clean (-111) surface of monoclinic HfO$_2$, ordered monolayer of the alcohol C10H5F17O (R-OH → RO* + H*, R = 1H,1H,2H,2H-perfluorodecyl, H* on a surface anion), molecular coverage 3.44 nm⁻², 3 per periodic cell by rev-vdW-DF2 (remark: protons moved, so the layer isn't quite the equation's product) → number of gauche defects in the tails 2 per cell, ⟨N$_{bonds}$⟩ (molecule–surface) 1 per molecule, average O–Hf bond length (molecule–surface) 2.12 angstrom
bare W(110), ordered monolayer of the amine C12H27N (R-NH2 → RNH2*, R = dodecyl), 4.04 molecules per nm², 2 per cell by rev-vdW-DF2 → number of gauche defects in the tails 0 per cell, ⟨N$_{bonds}$⟩ (molecule–surface) 1 per molecule, average N–W bond length (molecule–surface) 2.31 angstrom